We ran r2SCAN meta-GGA on ZnInAlS4 in I-4 (+3% biaxial strain in the (100) plane, other dimensions held) (remark: without LO-TO splitting) and found that its highest-frequency Γ mode without LO–TO splitting is 424 cm^-1.